First-principles data

crystal, symmetry, system, theory, remark, result
CuBS2, No. 122, "bismuth incorporated on the copper sublattice, substituted fraction x = 1/8", r²SCAN, -, a-axis length 5.155 angstrom; c 8.901 angstrom; mean distance between the dopant and its 4 nearest neighbours 2.638 angstrom; volume change per atom 5.128 %
ScPd4Au3, I4/mmm, "(100) surface, 10.2 Å film", HSE06, -, E_vac − E_F 4.69 eV
InTaOBr4, No. 5, -, r2SCAN+rVV10, -, hole eff. mass (directional harmonic avg.) 0.498 m₀
TaPd6Te, No. 123, "iron incorporated on the palladium sublattice (next to 8 Pd and 4 Ta), substituted fraction x = 1/24", PBEsol, -, mean density of states in a window of roughly ±0.4 eV centred on E_F 0.582 states/eV per atom; spin polarization near the Fermi level -13.75 %; total spin magnetic moment of the cell 2.277 μ_B; maximum site-projected spin moment 2.325 μ_B
SrCoSeO6, P312, -, PBEsol, -, mean density of states in a window of roughly ±0.4 eV centred on E_F 0.401 states/eV per atom; spin polarization near the Fermi level -71.85 %; maximum site-projected spin moment 0.664 μ_B
TaW3SSe7, P3m1, -, GFN1-xTB (tight binding), -, mean density of states in a window of roughly ±0.4 eV centred on E_F 0.338 states/eV per atom
Li2BeSiSe4, No. 82, "zinc incorporated on the lithium sublattice (site 1 of 2), 6.25% Zn-doped", HSE06, -, calculated maximum gap around the Fermi energy 3.448 eV; calculated gap between the highest occupied and lowest unoccupied levels 0.000 eV
Y2Cu2Se, No. 187, -, mBEEF, -, mean density of states in a window of roughly ±0.4 eV centred on E_F 0.582 states/eV per atom
HfCu2Al, P63/mmc, "(10-10) surface, 3.6 Å film", PBEsol, -, mean density of states in a window of roughly ±0.2 eV centred on E_F 0.870 states/eV per atom
Co3Si, No. 194, "magnesium incorporated on the silicon sublattice, substituted fraction x = 1/6", HSE06, -, spin polarization near the Fermi level -18.61 %; total spin magnetic moment of the cell 30.62 μ_B; maximum site-projected spin moment 1.919 μ_B
Zr2Ni7, No. 12, -, r²SCAN, -, separation of the closest pair of atoms 2.324 angstrom
MgSc2Ni, P4/mmm, "neutral Sc vacancy, 32-atom cell", r²SCAN, -, mean density of states in a window of roughly ±0.4 eV centred on E_F 0.681 states/eV per atom
MnPt2Al4, No. 166, -, BEEF-vdW, doubtful: it includes the strain energy of another functional's geometry, E_form -0.74 eV atom⁻¹
Sb2AsS2, No. 12, "lead incorporated on the arsenic sublattice, substituted fraction x = 1/6", r2SCAN+rVV10, doubtful: it includes the strain energy of another functional's geometry, substitution energy E_sub 0.93 eV
CoGe, Pnma, "(100) surface, 13.4 Å film", BEEF-vdW, -, mean density of states in a window of roughly ±0.2 eV centred on E_F 0.782 states/eV per atom; spin polarization near the Fermi level -28.47 %; maximum site-projected spin moment 1.242 μ_B
SbTe, No. 164, "molybdenum incorporated on the antimony sublattice (site 1 of 3), substituted fraction x = 1/18", r2SCAN+rVV10, doubtful, substitution energy E_sub 0.56 eV
Co9AgCu2, No. 12, "manganese incorporated on the copper sublattice, substituted fraction x = 1/8", r2SCAN+rVV10, doubtful: it includes the strain energy of another functional's geometry, substitution energy E_sub -0.42 eV
TiS2, I4/m, "neutral Ti vacancy, 36-atom cell, S-rich", LAK, doubtful: it includes the strain energy of another functional's geometry, energy of formation 2.10 eV
InGa3P2As2, No. 8, "(010) facet, 4.0 Å thick film", BLYP+D3, -, EA 3.19 eV
LaZrSi, No. 129, -, vdW-DF2, -, mean density of states in a window of roughly ±0.4 eV centred on E_F 1.216 states/eV per atom
Sr3Zn8Ga3, C2/m, -, HSE06, -, mean density of states in a window of roughly ±0.4 eV centred on E_F 0.342 states/eV per atom
PbAt2, No. 166, "2D form, 1 layer thick", LAK, -, ionization potential 5.98 eV
Rh2Sn3, No. 194, "(11-20) facet, 6.3 Å thick film", r²SCAN, -, mean density of states in a window of roughly ±0.2 eV centred on E_F 0.611 states/eV per atom
La8P3NTe4, No. 166, "neutral tellurium self-interstitial, 32-atom simulation cell", r2SCAN+SOC, -, mean density of states in a window of roughly ±0.4 eV centred on E_F 0.308 states/eV per atom